* amorphous InGaZnO₄ quenched at 3 K/ps, O atom (bonded to 1 In, 2 Ga and 1 Zn at 1.87 to 2.28 Å), pristine, quenched model 8: LAK on r2SCAN geometries (remark: such values missed their lab check; a learned potential made the glass) NQCC C_Q for ¹⁷O 4.40 MHz